DFT results

* Ca2 Cu1 Ga4 Ni3 (space group P-4m2, tetragonal): r²SCAN mean Bader basin volume (Ca) 13.4 Å³, mean Bader basin volume (Ni) 17.5 Å³, mean Bader basin volume (Cu) 16.3 Å³, mean Bader basin volume (Ga) 17.8 Å³
* Li1 Ni1 Se3 U1 (space group P21/m, monoclinic): r²SCAN field gradient Vzz (Li) -0.03 ×10²¹ V/m², field gradient Vzz (Ni) -5.16 ×10²¹ V/m², field gradient's asymmetry (Ni) 0.93, quadrupole coupling size (Ni) 20.2 MHz, highest NQR line (Ni) 11.5 MHz
* Al1 Cu1 Ti2 (space group P4/mmm, tetragonal): r²SCAN site moments (Ti) 0.69 μB, site moments (Cu) 0.05 μB
* Cr1 Lu1 O4 (space group I4122, tetragonal): r2SCAN+U shear modulus 55.3 GPa, Young's modulus 148 GPa, Poisson ratio 0.33, density 6.39 g/cm³, hydrostatic bulk modulus 147 GPa, universal anisotropy index 1.5
* F1 O2 Sb1 (space group Cc, monoclinic): r²SCAN elastic constant (C44) 98.7 GPa, elastic constant (C55) 116 GPa, elastic constant (C66) 74.0 GPa, elastic constant (C15) 62.6 GPa, elastic constant (C25) -50.6 GPa, elastic constant (C35) 26.8 GPa
* Ru5 Sc4 V1 (space group P4/mmm, tetragonal): r²SCAN resistivity times mean free path along worst axis 20.3 ×10⁻¹⁶ Ω m²
* Cs2Pd4U6S17 (space group P4/mnc): r²SCAN mean Bader basin volume (Cs) 35.6 Å³, mean Bader basin volume (Pd) 18.9 Å³, mean Bader basin volume (U) 18.9 Å³, mean Bader basin volume (S) 26.0 Å³
* Cu3Si (tricopper silicide) (space group C2/m, monoclinic): r²SCAN interband ε2 (3 eV) 11, interband ε2 (5 eV) 7.5
* vacancy-ordered double perovskite Cs2CrI6 (space group Fm-3m): r2SCAN+U+rVV10 net magnetic moment 0.0 μB/atom
* Ge1 Hg1 K2 O4 (space group I-4, tetragonal): r²SCAN calculated band gap 1.9 eV
* Nd2CuO4-type La2PdO4: r²SCAN bulk modulus 139 GPa
* F7 K2 Re1 (space group C2/c, monoclinic): r²SCAN volume 15 Å³/atom
* Ba1 Ca1 In1 N1 (space group Cmcm, orthorhombic): r2SCAN+rVV10 permittivity at 633 nm (ε1) 11, permittivity at 633 nm (ε2) 8.8
* Mn1 Si1 Y2 (space group Amm2, orthorhombic): r²SCAN mean Bader basin volume (Y) 18.2 Å³, mean Bader basin volume (Mn) 26.8 Å³, mean Bader basin volume (Si) 30.7 Å³
* Ba8 Pd4 Sr1 (space group C2/m, monoclinic): r²SCAN shear modulus 7.3 GPa, Young's modulus 19.0 GPa, Poisson ratio 0.30, density 4.41 g/cm³, hydrostatic bulk modulus 15.6 GPa, universal anisotropy index 0.65
* Cl5 Rb1 Tl2 Zn1 (space group I4/mcm, tetragonal): r2SCAN+rVV10 field gradient Vzz (Zn) -1.12 ×10²¹ V/m², field gradient's asymmetry (Zn) 0.00, quadrupole coupling size (Zn) 3.31 MHz, highest NQR line (Zn) 0.993 MHz
* AgVO3 (silver metavanadate) (space group P21/m, monoclinic): r²SCAN electron mass (along b) 1.1 m_e, electron mass (along a) 1.3 m_e, electron mass (normal to the ab plane) 3.9 m_e
* Cr1 P2 Se7 Tl1 (space group C2, monoclinic): r2SCAN+rVV10 field gradient Vzz (P) 2.56 ×10²¹ V/m², field gradient's asymmetry (P) 0.18
* Ag3 Mg3 Pd2 (space group P-62m, hexagonal): r²SCAN formation energy -0.4 eV/atom
* C8H6EuNO8 (space group P-1, triclinic): HSE06 calculated band gap 2.8 eV
* Ga2 I8 Pb1 U1 (space group P2/m, monoclinic): r2SCAN+U field gradient Vzz (Pb) -7.93 ×10²¹ V/m², field gradient's asymmetry (Pb) 0.46, field gradient Vzz (Ga) 3.73 ×10²¹ V/m², field gradient's asymmetry (Ga) 0.25, quadrupole coupling size (Ga) 15.4 MHz, highest NQR line (Ga) 7.79 MHz
* TlInCr2O8 (space group C2/m): r²SCAN electrons per atom (filled shells, Tl 6s) 1.9, band centre from the valence band top (filled shells, Tl 6s) -1.70 eV, electrons per atom (filled shells, Tl 6p) 0.4, band centre from the valence band top (filled shells, Tl 6p) -2.64 eV, electrons per atom (filled shells, In 5s) 0.5, band centre from the valence band top (filled shells, In 5s) -5.48 eV
* Bi1 Ca2 O6 Sc1 (space group P21/c, monoclinic): r²SCAN electron density of states mass 0.77 m_e, effective density of conduction states at 300 K 1.7e+19 per cm³, distance to the next conduction band 0.35 eV, hole mass 3.6 m_e, hole density of states mass 5.7 m_e, effective density of valence states at 300 K 3.4e+20 per cm³
* Au2 La3 Pd1 (space group Cmmm, orthorhombic): r²SCAN mean Bader basin volume (La) 22.6 Å³, mean Bader basin volume (Pd) 28.3 Å³, mean Bader basin volume (Au) 30.4 Å³